Task: estimate the BLYP result for YCuAl5 (space group P4/mmm).
Answer: electronic density of states near the Fermi level (within about 0.2 eV) 0.387 states/eV per atom

Q: What does PBEsol+DMFT give for hexagonal SnNi (space group No. 194) (on the lattice of AuSn)?
A: The calculated electronic band gap is 0.00 eV.